Simulation summary

We ran r2SCAN+rVV10 on the reaction O-SbCl2* + H2S → O-SbCl(SH)* + HCl (co-reactant's ligand exchange; following O-H* + SbCl3 → O-SbCl2* + HCl; the grafted Sb is bonded to one O of the surface) on low-cristobalite SiO₂(101) with 4.9 single silanol groups per square nanometre (in-plane supercell area 1.63 nm²) and found that its R(H-Cl) in the transition-state geometry, new bond is 1.77 angstrom, its R(Sb-S) in the transition-state geometry, new bond is 2.62 angstrom, its d(S–H) at the TS (bond cleaved) is 1.48 angstrom, its d(Sb–Cl) at the TS (bond cleaved) is 3.13 angstrom and its lower bound on the imaginary vibrational wavenumber of the transition state is 68 cm-1.